According to HSE, Dy2Co(SO4)2(TeO3)2 (P-1) (remark: 4f levels left out) has a calculated band gap of 4.74 eV. At the r²SCAN level, PdAgSn (P4/nmm) shows a real part of the dielectric constant at a wavelength of 633 nm of -8.5 and an optical dielectric constant (imaginary part, 633 nm) of 11. At the r²SCAN level, NbNiRu (#38) shows a ħω_p of 3.90 eV, an rms band velocity at the Fermi level of 3.27 ×10⁵ m/s, a bulk resistivity × electron mean free path of 12.3 ×10⁻¹⁶ Ω m², a min. plasma freq. of 2.62 eV, a maximum Drude plasma frequency of 4.63 eV and a resistivity–mean free path product along the best axis of 8.98 ×10⁻¹⁶ Ω m². According to r2SCAN+rVV10 shifted to the HSE06 gap, Rb3VTe2S2 (#42) has an index of refraction along a at a wavelength of 589 nm of 2.55, a refractive index n along [010] at λ = 589 nm of 3.05 and a real part of the refractive index for E ∥ c at 589 nm of 2.72. According to r²SCAN, LiSrB9O15 (#161) has an electron effective mass m* of 0.63 mₑ. According to r2SCAN+rVV10, Tl2PaBr4Cl2 (#12) has an EFG tensor eigenvalue V_zz for Tl of -4.31 ×10²¹ V/m², an EFG asymmetry parameter η at the Tl site of 0.03, an EFG tensor eigenvalue V_zz for Br of -3.73 ×10²¹ V/m², an EFG asymmetry parameter η at the Br site of 0.51, a Br quadrupolar coupling constant C_Q (absolute value) of 27.8 MHz and a highest ν_NQR(Br) of 14.5 MHz. At the r²SCAN level, TaW2 (#164) shows an EFG tensor eigenvalue V_zz for Ta of 4.37 ×10²¹ V/m², an EFG asymmetry parameter η at the Ta site of 0.00, a Ta quadrupolar coupling constant C_Q (absolute value) of 335 MHz, a highest ν_NQR(Ta) of 71.7 MHz, an EFG tensor eigenvalue V_zz for W of -0.92 ×10²¹ V/m² and an EFG asymmetry parameter η at the W site of 0.00. According to r²SCAN, Gd4Al4O11 (#6) has an electron effective mass for density of states calculations of 39 mₑ, an effective density of states at the conduction band edge at 300 K of 6.1e+21 cm⁻³, an energy separation to the next conduction band of the same spin of 0.00 eV, an E_CBM(opposite spin) − E_CBM of 0.03 eV, an effective hole mass of 0.88 mₑ and a m_dh* of 0.77 mₑ. At the r2SCAN+rVV10 shifted to the HSE06 gap level, NH4Au(SCN)2 (C2/c) shows a threshold energy for direct absorption of 1 per micrometer of 3.51 eV, a calculated blueshift of the absorption onset from the bandgap of 0.00 eV, a threshold energy for direct absorption of 10 per micrometer of 3.62 eV, a direct absorption coefficient at 589 nm of 0.00 per μm and a photovoltaic efficiency limit of a 0.5 μm film from direct optical transitions of 1.2 %. At the r2SCAN+rVV10 shifted to the HSE06 gap level, C22H42 (#2) shows a n(589 nm) at 31° from the a axis of 1.60, a refractive index for 589 nm light polarised at an angle of 49° to the b-axis of 1.63 and a 589 nm refractive index for polarization 26° off the c-axis of 1.71. At the HSE level, BaTb2Te4 (#62) (remark: 4f levels left out) shows a calculated band gap of 1.34 eV. At the r²SCAN level, Ag3HfF8 (Pm-3m) shows an interband ε_2 at 0.5 eV of 2.3, an interband ε_2 at 0.75 eV of 0.60, an interband ε_2 at 1 eV of 0.03, an interband ε_2 at 1.25 eV of 0.13, an interband ε_2 at 1.5 eV of 0.05 and an interband ε_2 at 2 eV of 0.00.